B interstitial near the amorphous SiO₂/amorphous InGaZnO₄ interface, z = 0.6 Å into a-SiO₂ (z = 0 at interface 2), nearest bonded atoms 3 O at q = +3 and 3 O at q = +1 / r2SCAN (remark: one site in one model; a metastable level in HSE06; not converged with the cell's size; the same calculation in HSE06 missed its lab check) / transition level above valence band of amorphous InGaZnO4 (+2/+1): 0.95 eV